DFT results

Q: What does DFT (r2SCAN) give for K2PtCl6-type potassium hexahydridosilicate?
A: The E_f is -0.25 eV atom⁻¹.